Simulation summary

Compound & Symmetry & System & Theory & Remark & Result \\
\hline
C11b PdTi2 & - & Sc_Ti defect, 1 out of 18 & HSE12 & - & near-Fermi-level density of states (DOS, window half-width ≈ 0.4 eV) 0.474 states/eV per atom \\
Sn2Al3CoLa3 & No. 157 & - & GGA-PBEsol & doubtful: the average over energy may be far from the value at the Fermi level itself, and can even change the other way & near-Fermi-level density of states (DOS, window half-width ≈ 0.4 eV) 0.568 states/eV per atom \\
Ag2Ti3 & No. 139 & - & r2SCAN+SOC & - & near-Fermi-level density of states (DOS, window half-width ≈ 0.4 eV) 1.036 states/eV per atom \\
RhSrPF & No. 129 & Ga_Rh defect, 1 out of 8 & r2SCAN+SOC & - & near-Fermi-level density of states (DOS, window half-width ≈ 0.4 eV) 0.337 states/eV per atom \\
Ti3NbHfC5 & No. 107 & Zr_Hf defect, 1 out of 5 & HSE & - & near-Fermi-level density of states (DOS, window half-width ≈ 0.4 eV) 0.163 states/eV per atom \\
CaSrN4 & No. 5 & Ba_Ca defect, with 25% barium & r2SCAN+SOC & - & near-Fermi-level density of states (DOS, window half-width ≈ 0.4 eV) 0.463 states/eV per atom \\
NiCoMn2 & No. 119 & Zn_Mn defect (site 1 of 2), 1 out of 16 & optPBE-vdW & doubtful & near-Fermi-level density of states (DOS, window half-width ≈ 0.4 eV) 1.255 states/eV per atom; spin polarization near the Fermi level 6.65 %; net μ_spin per cell 19.99 μB; maximum atom-resolved spin moment 2.163 μB \\
Ga4Pt4La3 & No. 12 & Ni_Pt defect (6-fold site), 1 out of 12 & r²SCAN & - & near-Fermi-level density of states (DOS, window half-width ≈ 0.4 eV) 0.469 states/eV per atom \\
Pb3Zr5Se & No. 193 & neutral V_Se defect, 36-atom simulation cell & r²SCAN & - & near-Fermi-level density of states (DOS, window half-width ≈ 0.4 eV) 0.498 states/eV per atom \\
CaZn4Si3 & P4/mmm & - & r²SCAN & - & near-Fermi-level density of states (DOS, window half-width ≈ 0.4 eV) 0.173 states/eV per atom \\
LaCu2Ga3 & P6/mmm & neutral Cu vacancy, 36-atom cell & GGA-PBEsol & - & near-Fermi-level density of states (DOS, window half-width ≈ 0.4 eV) 0.344 states/eV per atom \\
Zn2YbAs2 & No. 164 & neutral V_As defect, 30-atom simulation cell & GGA-PBEsol & doubtful & near-Fermi-level density of states (DOS, window half-width ≈ 0.4 eV) 2.444 states/eV per atom \\